compound; symmetry; case; functional; result
rhombohedral ZnSnBr6; R-3; -; HSE06; theoretical minimum direct energy gap 1.825 eV
tetragonal Ti3Mo2Al; P4/mmm; -; HSE06; N(E) within ~0.2 eV of EF 0.677 states/eV per atom
tetragonal Rb2HCl; P4/mmm; -; HSE06; average volume per atom 33.8 A^3/atom
ZrTiFe2Ir2Al2; P-4m2; -; PET-OMat-S (machine-learned potential); bulk modulus B0 194 GPa
cubic Pd7Cd; Fm-3m; -1.2% isotropic strain within the (110) plane; PBEsol; theoretical bandgap energy 0.00 eV
trigonal Ge2MgSSe2; P-3m1; -; r2SCAN; "harmonic mean of the directional hole effective masses 0.183 m0; G_Hill 42.40 GPa; polycrystalline Young's modulus (Hill) 104.8 GPa; C11 121.9 GPa; C12 36.18 GPa"
cubic FeNi3S4; P-43m; -; PBEsol; "longitudinal sound speed in the polycrystalline material 4.437 km s⁻¹; S-wave velocity of the polycrystalline material 2.461 km s⁻¹; ΘD (elastic) 324.0 K"
monoclinic C10H8I2N2Pd; C2/c; -; HISS+SOC; "theoretical minimum direct energy gap 2.720 eV; harmonic mean of the directional hole effective masses 1.991 m0"
monoclinic Zr4Pt2NiPd; Pm; -; PBEsol; N(E) within ~0.2 eV of EF 0.775 states/eV per atom
monoclinic C5H10N2Te2; C2/c; pressure: 6 GPa; TASK; theoretical minimum direct energy gap 1.854 eV
tetragonal Ca2ZrTiO6; P4/mmm; -; rigid-ion Morse (force field); "G_Hill 101.4 GPa; polycrystalline Young's modulus (Hill) 256.2 GPa; C11 372.3 GPa; C12 80.07 GPa; C13 87.51 GPa; C33 370.3 GPa"
triclinic C8H6F3NO; P-1; pressure: 4.5 GPa; r²SCAN+D3(BJ); relative volume variation -17.31 %
trigonal CV2; P-3m1; +1% isotropic strain within the (11-20) plane; PBEsol+DMFT; "max. long-lived d moment (PM state) 0.121 μB; maximum short-time (τ = 0) d-shell moment 1.774 μB; quasiparticle mass enhancement factor m*/mb 1.218"
rhombohedral Hf5C4O; R-3m; uniaxial [11-20] strain of -3%, laterally clamped; PET-MAD-S 1.6 (machine-learned potential); "energy relative to the unstrained structure 15.22 meV/atom; stress along the uniaxial loading direction (positive for tension) -13.45 GPa"
tetragonal Ni2CuIn; P4/mmm; -; HSE06; N(E) within ~0.2 eV of EF 0.224 states/eV per atom
KIrO2; P-3m1; -; PBEsol; static dielectric constant 10.6